Computed values

r2SCAN+U run on cubic CsFeO2 finished: rigidity modulus = 22 GPa, E-modulus = 61 GPa
r²SCAN run on Sr2Y2O5 (space group Pbam, no. 55) finished: rigidity modulus = 35 GPa, E-modulus = 93 GPa
r²SCAN run on La2Pd6Sb (space group R-3m) finished: rigidity modulus = 33 GPa, E-modulus = 91 GPa
r2SCAN+rVV10 run on Hf3C2O (space group C2/m) finished: rigidity modulus = 165 GPa, E-modulus = 401 GPa
r2SCAN+rVV10 run on AgCd2InS4 (space group Pmn2_1, no. 31) finished: rigidity modulus = 15 GPa, E-modulus = 41 GPa
r²SCAN run on In5S7 (space group C2/m, no. 12) finished: rigidity modulus = 23 GPa, E-modulus = 58 GPa
r2SCAN+rVV10 run on LiSmTe2 (space group R-3m, no. 166) finished: rigidity modulus = 21 GPa, E-modulus = 52 GPa
r²SCAN run on K2SrCdSb2 (space group Pmc2_1, no. 26) finished: rigidity modulus = 15 GPa, E-modulus = 38 GPa
r²SCAN run on La3GaOS5 (space group Pnma, no. 62) finished: rigidity modulus = 41 GPa, E-modulus = 105 GPa
r²SCAN run on B11 TiCu finished: rigidity modulus = 67 GPa, E-modulus = 175 GPa [experimental value: TiCu (amorphous): Young's modulus = 96.7 GPa (293 K)]
r²SCAN run on Ta2Ru6B (space group Fm-3m) finished: rigidity modulus = 149 GPa, E-modulus = 383 GPa
PBEsol run on TbCu2In (space group Fm-3m) finished: rigidity modulus = 45 GPa, E-modulus = 117 GPa
r²SCAN run on Gd2In5 (space group Cmmm) finished: rigidity modulus = 37 GPa, E-modulus = 92 GPa
r2SCAN+U+rVV10 run on MnGaO3F (space group Imma, no. 74) finished: rigidity modulus = 100 GPa, E-modulus = 260 GPa
r²SCAN run on Cu4TiSe4 (space group P-43m, no. 215) finished: rigidity modulus = 32 GPa, E-modulus = 83 GPa
r2SCAN+U run on Li4CoF7 (space group P1, no. 1) finished: rigidity modulus = 26 GPa, E-modulus = 65 GPa